Compound; Space group; System; Theory; Remark; Result
bond scission of adsorbed SiF2N(CH3)2 that gives N(CH3)2* and SiF2* on Si-terminated C54-type TiSi2(111); -; -; rev-vdW-DF2; -; "r(N···Si) of the scissile bond in the transition structure 3.02 Å; ν_imag of the transition state (magnitude, slab frozen) 113 1/cm; q_ads(TS), net Bader charge -0.86 e; ZPVE correction to the forward barrier height -0.06 eV"
amorphous SiO2 with 4.1 OH groups/nm²; -; "W atom (in F5W; bonded to 5 F, and to O of the surface) of reacted WF6 (split into F5W (on O) and F (on Si)), adsorbed at a surface density of 0.69 × 10¹⁴ per cm²"; HSE06 ΔSCF on r²SCAN+rVV10 geometries; "its lab check passed, but had no case like this; one small patch, and a learned potential made the glass; the surface is metastable, as it has a lower form; its calibration, in a metal, may not carry over; other products may be lower; less sure, as electrons probably drifted into a level that the hole pulls down; functionals disagree widely; less sure for a transition metal in a compound"; W 4f7/2 XPS peak position on a binding-energy scale zeroed at the adsorbate-free surface's vacuum level and calibrated with one measured line 45.03 eV
TaC; No. 225; Ru substitutional on Ta; optB86b-vdW on r²SCAN geometries; not checked against measurements; solution energy of Ru relative to bulk Ru and bulk Ta 3.21 eV
a shorted capacitor of tetragonal (P4mm) PbTiO3 (001) between SrO-ended SrRuO3(001) electrodes; -; 21 cation planes thick, ending in TiO2, cubic perovskite SrRuO3 strained to fit the film, abrupt single-domain model; PBEsol on r²SCAN+rVV10 geometries; "the same calculation in r2SCAN+rVV10 missed its lab check; sensitive to spin; carriers spilled into the film in r2SCAN+rVV10, so barriers and fields reflect a pinned band edge, not the interface; includes any change in the interface's bonding"; n-type SBH difference between polarization states (away from minus toward the electrode) 1.46 eV
H-adsorbed a-InGaZnO4 (surface density 3.4 H nm⁻², no preadsorbed species); -; 1.16 nm^2 surface supercell; r²SCAN+rVV10; "a rebuilt layer, which a real surface needn't reach; one patch of a glass that a learned potential made"; change in vacuum level on surface modification, aligned to the potential in the slab interior -0.79 eV
antiparallel 2L SnSe2 at the AbC AcB → AbC BaC sliding midpoint; -; compressed along the stacking direction at 4 GPa, stacking written bottom first, anions in caps; optB86b-vdW; "not checked against measurements; sensitive to the choice of valence shells"; "H − H(AbC AcB) 69.62 meV per unit cell; distance from the top atomic plane of the lower layer to the bottom atomic plane of the upper layer 2.578 Å"
elementary step AlH2F* + * → AlH2* + F* on Al3Ti(110) with Al termination; -; -; harmonic transition-state theory on RPBE//rev-vdW-DF2; -; "decadic logarithm of the forward rate coefficient in s⁻¹ at 200 °C 7.6; decadic logarithm of the forward rate coefficient in s⁻¹ at 300 °C 8.5; decadic logarithm of the forward rate coefficient in s⁻¹ at 400 °C 9.2; log₁₀(k_−1/s⁻¹), reverse step, per site with θ = 1 for each reacting adsorbate, T = 300 °C 11.6; log10 of the reactive sticking coefficient at 300 °C 0.0"
amorphous Ga-Zn oxide (Ga:Zn = 1:2); -; "O atom (neighbours Ga at 1.83 Å (which has 4 O), Ga at 1.94 Å (5 O), Zn at 2.05 Å (5 O); H at 2.29 Å; 2.29 Å from the defect) at interstitial H (charge 0; as H on metal; nearest metals Zn at 1.7 Å, Ga at 1.9 Å, Ga at 2.7 Å, Zn at 2.9 Å and Ga at 2.9 Å)"; r²SCAN; "a learned potential made the glass; the structure isn't a minimum in HSE06; this form is never the stable one in HSE06"; "A_iso(¹⁷O) -29.6 MHz; principal ¹⁷O hyperfine coupling constant of smallest magnitude -9.2 MHz; ¹⁷O hyperfine coupling Ayy (intermediate-magnitude principal value) -9.4 MHz; largest-magnitude ¹⁷O A-tensor principal component -70.3 MHz"
single Li atom on free-standing ML 1H-WS2 with an in-plane S divacancy, both vacancies in the top face at adjacent sites; -; -; HSE06+rVV10 on r²SCAN+rVV10 geometries; not checked against measurements; "out-of-plane diffusion barrier across the sheet from the top side, from the landing site 5.40 eV; through-layer migration barrier for an atom landing on the lower face, relative to its landing site 5.27 eV"
hydroxylated monoclinic ZrO2(-111) with 4.5 bridging OH nm⁻²; -; "reaction [C2H5O]* + Hf(NMe2)4 → NMe2* + [C2H5O]Hf(NMe2)3 (Hf(NMe2)4 = tetrakis(dimethylamido)hafnium) at a full inhibitor layer of ethanol (bound by EtOH + OH* → C2H5O* + H2O; 4.5 per nm²), simulation cell cross-section 1.33 nm²"; HSE06-D3(BJ)//r²SCAN+rVV10; "not checked against measurements; other bonds change too"; "energy change of reaction from isolated reactants to adsorbed products 0.00 eV; overall reaction energy, separated reactants to separated products 0.49 eV"
gas-phase reaction e + GeF(OH)3 → Ge(OH)3 + F⁺ + 2e; -; -; ωB97M-V//ωB97X-D3(BJ); not checked against measurements; thermochemical onset at 0 K 22.86 eV
dissociation of adsorbed MoOBr4 into adsorbed MoBr4 and O on Mo(321); -; -; harmonic transition-state theory on optB88-vdW//rev-vdW-DF2; "the same calculation in rev-vdW-DF2 missed its lab check on barriers; only an estimate, as no saddle converged; further bonds break past the saddle"; "decadic logarithm of the forward rate coefficient in s⁻¹ at 200 °C 10.1; decadic logarithm of the forward rate coefficient in s⁻¹ at 300 °C 10.5; decadic logarithm of the forward rate coefficient in s⁻¹ at 400 °C 10.8; log₁₀(k_−1/s⁻¹), reverse step, per site with θ = 1 for each reacting adsorbate, T = 300 °C -3.7; log10 of the reactive sticking coefficient at 300 °C 0.0"
clean Cu(111); -; "reaction Ru(tmm)(CO)3 → Ru(tmm)(CO)2* + CO* (Ru(tmm)(CO)3 = tricarbonyl(trimethylenemethane)ruthenium) at a full inhibitor layer of butylamine (bound by BuNH2 → C4H10N* + ½ H2; 6.1 per nm²), 1.48 nm² surface unit cell, gas-phase pressure of 10 Pa"; transition-state theory on optB88-vdW//r²SCAN+rVV10; "not checked against measurements; a surface atom is drawn up, over an unknown barrier; from a constrained structure, not a true saddle; with estimated vibrations"; decadic logarithm of the rate coefficient in s⁻¹ for reaction out of the adsorbed state at 250 °C -30.6
gaseous SrH2⁺; -; doublet, rearranged, cation of: strontium dihydride; ωB97X-D3(BJ); -; "vibrational wavenumber in the harmonic approximation (mode 1 out of 3, lowest first) 279 1/cm; vibrational wavenumber in the harmonic approximation (mode 2 out of 3, lowest first) 426 1/cm; vibrational wavenumber in the harmonic approximation (mode 3 out of 3, lowest first) 4354 1/cm"
NH2/NH-terminated amorphous Si3N4 (4.3 NH2/nm², 4.3 NH/nm²); -; "reaction N-H* + Mo(NtBu)2(NMe2)2 → N-Mo(NtBu)2(NMe2)* + HNMe2 (Mo(NtBu)2(NMe2)2 = bis(tert-butylimido)bis(dimethylamido)molybdenum) at a full inhibitor layer of acetylacetone (enol) (bound by Hacac + NH2* → C5H7O2* + NH3; 3.4 per nm²), less one molecule per cell,, simulation cell cross-section 1.16 nm²"; ωB97M-V//r²SCAN+rVV10; "not checked against measurements; from a constrained structure, not a true saddle; its edge-sharing tetrahedra may be unusually reactive; one patch of a glass that a learned potential made; the slab has a lower form"; "TS energy relative to separated reactants 2.29 eV; shift of the transition-state energy by the inhibitor, inhibited less uninhibited surface, each at its best site 2.71 eV"
4H-SiC; No. 186; interstitial Fe, energetically preferred configuration in each charge state; HSE; not checked against measurements; "relaxation volume in charge state 0 9.6 Å^3; rate of change of formation energy with (001) in-plane biaxial tensile strain at charge 0 -273 meV/%; ∂E_form/∂ε for [100] uniaxial loading with free lateral relaxation, tensile strain positive, charge 0 -108 meV/%"
gas-phase reaction Ti(N(CH3)2)2Cl2 → Ti(CH3NCH2)(N(CH3)2)Cl2 + H; -; -; r²SCAN-D4//PBE0-D3(BJ); not checked against measurements; ΔH_rxn at 298 K 336.9 kJ/mol
Br⁻ formation from gas-phase RuOBr2⁻ by neutral loss of RuOBr; -; -; ωB97M-V//ωB97X-D3(BJ); "not checked against measurements; a ground state's spin is unsure"; dissociation energy at 0 K 2.81 eV
monoclinic HfO2 with a (-221) twin boundary; -; -; HSE; "not checked against measurements; may depend on the cell's size"; grain boundary energy 1.216 J m⁻²
TaSi2; No. 180; vacancy-assisted Ti migration, on the Ta sublattice, in a pair with one Ta vacancy; PBEsol on r²SCAN geometries; not checked against measurements; impurity–vacancy binding energy (positive if attractive) 0.01 eV
aqueous cleavage of the In-O bond of In(OH)2(H2O)-OZn(OH)(H2O)2 (a cluster model of an oxide of In, Ga, Zn or Sn, such as IGZO or ITO) by HF with H3O⁺; -; via initial addition of the incoming ligand to the metal, 1 M etchant as a preformed complex, 3 added explicit waters; ωB97M-V/SMD//B3LYP-D4; "this method missed its lab check; the metal has fewer neighbors than in many solids, so may react far more easily than its film; the metal may hold too few waters; ωB97M-V's barriers on metals are below measured ones; forms with a further bridge, which can be much lower, were left out"; "ΔE‡_elec(gas) contribution to ΔG‡ (25 °C) 63.4 kJ/mol; solvation part of ΔG_act (continuum model, T = 25 °C) -8.3 kJ/mol; zero-point vibrational energy (ZPVE) contribution to the Gibbs energy of activation at 25 °C -14.0 kJ/mol; thermal enthalpy contribution to the Gibbs free energy of activation at 25 °C -3.7 kJ/mol; −TΔS‡ at 25 °C 6.9 kJ/mol"
amorphous oxide of In and Ga in the atomic ratio 3:1; -; "O atom (neighbours Ga at 1.82 Å (which has 4 O), In at 2.08 Å (5 O), In at 2.13 Å (5 O); 2.39 Å from the defect) at an O vacancy (charge +2; the missing O was bonded to 4 In; nearest metals In at 2.4 Å, In at 2.5 Å, In at 2.6 Å, In at 3.1 Å and In at 3.2 Å), 1 eV broadening applied, energy calibrant: measured ZnO peak"; r²SCAN with a full core hole; "such values missed their lab check; a learned potential made the glass; includes a lasting rearrangement of the glass"; "E_onset (O K-edge, σ = 0.25 Mb) 531.95 eV; center of gravity of the O K-edge absorption from 528 to 548 eV 538.54 eV; energy position of peak 1 of 3 in the O K-edge X-ray absorption near-edge structure 534.6 eV; position of the 2nd of 3 oxygen K-edge absorption peaks 539.1 eV; position of the 3rd of 3 oxygen K-edge X-ray absorption peaks 543.5 eV"
amorphous multicomponent oxide with In, Ga and Zn cations in a mole ratio of 1:3:6; -; "Zn atom (bonded to 4 O; 2.46 Å from the defect) at interstitial H (charge -1; as a hydroxyl; nearest metals Ga at 2.4 Å, Zn at 2.5 Å, Zn at 2.6 Å, Zn at 2.7 Å and Ga at 2.9 Å)"; HSE06 on r²SCAN geometries; "such values missed their lab check; a learned potential made the glass; metals trap two of the electrons, and in HSE06 such forms are almost never as stable as charge +1; includes a lasting rearrangement of the glass"; nuclear quadrupole coupling constant C_Q of ⁶⁷Zn 21.2 MHz
sulfur-doped P6₃mc GaN with 2.08% substitution on the nitrogen sublattice (9.2×10²⁰ dopant atoms/cm³); -; neutral dopants on a regular lattice, r2SCAN cell of the dopant-free crystal, SOC off; LAK on r²SCAN geometries; the same calculation in HSE06 missed its lab check; "Burstein–Moss shift of the undoped host at the same electron concentration in the rigid-band approximation 1.290 eV; rigid-band electron optical effective mass of the undoped host at equal carrier density 0.420 m_0; unscreened plasmon energy of the undoped host at matched electron density in the rigid-band approximation (RBA) 1.73 eV"